Simulation summary

Q: What does PBEsol ΔSCF on r2SCAN geometries give for Ta on W's site in 2H-WS2 [P63/mmc] (2H polytype, at the measured lattice, charge -1, atom: W with 6 S at 2.40 to 2.41 Å, 3.2 Å from the defect) (remark: such values missed their lab check, which had only other elements)?
A: The W 4f core-electron binding energy shift (ΔCEBE) relative to the pristine lattice is -0.51 eV.

Task: estimate the LAK ΔSCF on r2SCAN geometries result for an O atom (neighbours Zn at 1.95 Å (which has 4 O), In at 2.05 Å (5 O), In at 2.07 Å (5 O)) in amorphous InGaZnO4 of low density (5.24 g/cm³) (defect-free, quenched sample 1) (remark: not checked against measurements; a learned potential made the glass).
Answer: XPS chemical shift ΔEb of the O 1s level relative to its mean in the defect-free film -0.55 eV

Task: estimate the a mean-field microkinetic model on r2SCAN+rVV10//rev-vdW-DF2 (worse than guessing on published processes) result for three-reactant thermal ALD of molybdenum on the Mo(110) facet, with a Mo(CH2CHCHCH2)3 dose, then an O3 dose, then a H2 dose (doses: 10 Pa for 2 s then 100 Pa for 10 s then 100 Pa for 10 s, with 5 s purges) (remark: this model missed its lab check; depends on steps whose barriers are unknown; the precursor already loosens a ligand as it lands; the model has no sink for the precursor's carbon, so any that stays limits growth; saturation is unsure, as dense layers rebuild the surface; no growth of Mo, with solid MoO2 favoured; that may be false, as this functional puts deposition too far uphill).
Answer: net growth per cycle (GPC) of Mo at 100 °C 0.00 atoms/nm² and net growth per cycle (GPC) of Mo at 200 °C 0.00 atoms/nm²

Q: What does ωB97M-V//ωB97X-D3(BJ) give for the gas-phase dissociation SnMeBr2⁻ → SnBr2 + CH3⁻ (remark: not checked against measurements)?
A: The 0 K dissociation energy is 4.16 eV.

Q: What does DFT-r2SCAN give for SnO2 (P42/mnm) doped on the O site at an atomic ratio Br/(Br+O) of 3.12% (1.7×10²¹ cm⁻³) (periodic array of neutral dopants, at the undoped r2SCAN lattice, site symmetry m) (remark: not checked against measurements; another form is close in energy, and other methods may prefer it)?
A: The spin-orbit correction to the Fermi energy measured from the conduction band minimum of the undoped host with rigid bands at the same electron density is -0.001 eV.

Task: estimate the ωB97M-V//r2SCAN+rVV10 result for the reaction Ru(tmm)(CO)3 → Ru(tmm)(CO)2* + CO (Ru(tmm)(CO)3 = tricarbonyl(trimethylenemethane)ruthenium) at a full inhibitor layer of butanoic acid (bound by nPrCOOH + OH* → C4H7O2* + H2O; 3.4 per nm²), less one molecule per cell, on OH-terminated amorphous SiO2 (4.1 OH nm⁻²) (A = 1.45 nm² per cell) (remark: not checked against measurements; an unconfirmed saddle; one patch of a glass that a learned potential made; the slab has a lower form).
Answer: transition-state energy referenced to the reactants at infinite separation 0.87 eV, activation barrier from the adsorbed state 1.53 eV and shift of the transition-state energy by the inhibitor, inhibited less uninhibited surface, each at its best site 0.03 eV

Q: What does PBEsol on rescaled r2SCAN geometries give for Mo2N [I41/amd] (remark: not checked against measurements)?
A: The area-normalized bulk ballistic conductance G_bal/A along [110] at 300 K is 0.935 ×10¹⁵ S/m².

Q: What does RPBE give for F2/c-TaN(100), clean surface, distorted (coverage 0.65 per nm², reacted: split into 2 × F (on Ta), 1 F-F bond opened) (remark: the thin slab distorts; the surface is metastable, as it has a lower form)?
A: The closest bonding distance of adsorbate F to surface Ta is 1.93 Å.

Task: estimate the detailed balance with unit sticking on RPBE//rev-vdW-DF2 result for CH3NH2 surface species on an MoSi2(112) slab (tetragonal, Si-terminated) (remark: the same calculation in rev-vdW-DF2 missed its lab check on binding energies).
Answer: common logarithm of the desorption rate coefficient k_des in s⁻¹ at 200 °C 9.8, common logarithm of the desorption rate coefficient k_des in s⁻¹ at 300 °C 11.0 and common logarithm of the desorption rate coefficient k_des in s⁻¹ at 400 °C 11.7

Task: estimate the HSE06 on r2SCAN geometries result for an O atom (bonded to 1 In, 1 Ga and 1 Zn; 3.34 Å from the defect) at interstitial H (charge +1; as a hydroxyl; nearest metals Ga at 2.3 Å, Zn at 2.4 Å, Ga at 3.3 Å, Zn at 3.3 Å and Zn at 3.4 Å) in amorphous In-Ga-Zn oxide (In:Ga:Zn = 1:3:2) (remark: such values missed their lab check; a learned potential made the glass).
Answer: NQCC C_Q for ¹⁷O 4.50 MHz

Q: What does DFT-r2SCAN give for the metal with the most spin at an O vacancy (charge +1) in a-InGaZnO (In:Ga:Zn = 3:1:2) (remark: not checked against measurements; a learned potential made the glass; this method's Ga and In couplings were 30 to 70% too small in two measured radicals; the isotropic part lacks core polarization; such forms are almost never the stable ones; most sites may ionize in a larger cell)?
A: The isotropic ¹¹⁵In hyperfine coupling (mean over 10 sites where that is In) is 3156 MHz, the lowest ¹¹⁵In Fermi contact hyperfine coupling over 10 sites where the metal in question is In is 1593 MHz, the maximum isotropic ¹¹⁵In hyperfine coupling constant among 10 sites where that atom is In is 5166 MHz and the scatter (1σ) of the isotropic ¹¹⁵In hyperfine coupling (over 10 sites where that is In) is 1199 MHz.

Task: estimate the r2SCAN+rVV10 result for the reaction Si-N + H2O → Si-OH + H-N of one molecule with one Si-N bond in SiBCN glass (H atomic fraction 8%, model stoichiometry Si28B24N54C8H10) (one 1.86 Å bond picked for low TS energy and forming Si–N–Si angles of 107° and 119°, with 3 N and 1 C on the attacked Si and 3 Si on the leaving N) (remark: barely checked against measurements; the glass is a bond-switching model; this glass's gap and easiest reactions may be those of defects; probably about 0.2 eV too low, to judge by coupled cluster on molecules).
Answer: ETS (vs. free gas + empty glass) -0.65 eV and activation energy relative to the molecule's lowest-energy state next to the bond 0.23 eV